{"formula": "LiClO₄·3H₂O", "sg": "P6₃mc", "xc": "r²SCAN+D4", "volumetric mass density [g/cm³]": 2.01, "formation energy ΔEcp relative to the most competing phases [meV per atom]": 11, "experiment": "density = 1.89 g/cm³"}